We ran DFT (r2SCAN) on alpha-MoSi2 (I4/mmm) (remark: doubtful: it includes the strain energy of another functional's geometry) and found that its heat of formation is -0.46 eV/atom. In experiments on MoSi2 (I4/mmm), the formation enthalpy is -31.48 kcal/mol (298 K). We ran DFT-PBE on the (11-20) surface plane of ZrTaC2 (R-3m) (8.0 Å thick film) and found that its D(E) averaged from about 0.2 eV below to about 0.2 eV above EF is 0.281 states/eV per atom. When TiIn (Imma) is calculated with DFT-PBEsol (remark: doubtful: the cell and its end members may not have kept one structure), the ΔE_mix vs. P63/mmc Ti and P63/mmc In is -153.5 meV atom⁻¹. When Al6As5P (P31m) is calculated with DFT-PBE, the bulk modulus B is 70 GPa. We ran DFT-PBE on a two-dimensional (2D) nanosheet of Bi4Sb4SeS3Te8 (remark: doubtful) and found that its electron affinity (EA) is 3.15 eV. When Br replacing Se (site 2 of 3) in Mg2Hg2TeSe3 (R3m) (sublattice concentration 1/12) is calculated with DFT (LDA) (remark: doubtful: it includes the strain energy of another functional's geometry), the substitution energy is -0.11 eV. We ran DFT-PBE on Cr replacing W (next to 12 Al) in W2CuAl5 (Cmmm) (12.5% Cr doping, +1.6% biaxial strain in the (110) plane) and found that its unit-cell edge length a is 5.322 Å, its lattice parameter b is 5.435 Å, its c-axis length is 8.382 Å, its average distance from the impurity site to the 12 nearest atoms is 2.806 Å and its volume change per atom is -0.218 %. We ran revPBE on the (11-20) surface plane of InGaAlAs3 (P3m1) (10.3 Å thick film) and found that its electron affinity (EA) is 3.82 eV. When GaAl2PAs2 (P3m1) is calculated with PBE0@PBE, the calculated energy gap is 2.58 eV. We ran DFT (LDA) on Zr3CN2 (P-3m1) and found that its D(E) averaged from about 0.4 eV below to about 0.4 eV above EF is 0.302 states/eV per atom. We ran DFT-PBE on the (100) surface plane of SiO2 (Pna21) (5.1 Å thick film) and found that its average nearest-neighbour interatomic distance is 1.629 Å, its geometric slab thickness excluding atomic radii is 2.462 Å and its closest atom–atom distance is 1.611 Å. We ran MS2 on the (11-20) surface of NbP (P-6m2) (9.9 Å film) and found that its work function is 4.06 eV.